Computed values

Q: What does r²SCAN give for SrCuAsF₇ [P1̄]?
A: The mass density is 4.28 g/cm³, the formation energy with respect to competing phases is 54 meV per atom and the cohesive energy per atom is 4.16 eV atom⁻¹.